* interstitial O near the interface of SiO2 on the polar faces of Al0.25Ga0.75N, 5.7 Å into the amorphous SiO2 from interface 2, the N face, (000-1), of Al0.25Ga0.75N against SiO2, bonded to 1 O + 1 Si at charge +1, bonded to 1 Ga + 1 Si at charge -2: DFT-HSE06 (remark: one site in one model; includes a wider rearrangement of the stack; the defect moves or rebonds away from this site; not converged with the cell's size; its depth differs with its charge; this method missed its lab check) 0/-2 CTL relative to the Al0.25Ga0.75N VBM 2.42 eV, (0/-2) charge transition level below the CBM of Al0.25Ga0.75N 1.30 eV, (0/-2) charge transition level above the VBM of amorphous SiO2 3.25 eV, energy from the 0/-2 transition level up to the amorphous SiO2 CBM 4.22 eV